Computed values

| formula | functional | C-H bond length in the transition state (breaking bond) [Å] | ν_imag of the transition state (magnitude, slab frozen) [cm^-1] | net Bader charge of the adsorbate at the transition state [e] | ZPE correction to the forward barrier [eV] |
|---|---|---|---|---|---|
| CHCHC(O)CCHC(ads) → CCHC(O)CCHC(ads) + H(ads) on the Mo(110) surface | rev-vdW-DF2 | 1.53 | 1104 | -3.09 | -0.14 |